crystal & space group & method & remark & density of states within about 0.4 eV of the Fermi level [states/eV per atom] \\
\hline
Hf2TiS2Se4 & P-3m1, #164 & r2SCAN & doubtful: the average over energy may be far from the value at the Fermi level itself, and can even change the other way & 0.206 \\